We ran HSE on interstitial Cu in CaF2 [Fm-3m] (remark: this charge state isn't settled) and found that its shortest Cu–F separation, defect charge +2 is 1.97 Å and its shortest Cu–F separation, defect charge +1 is 2.29 Å.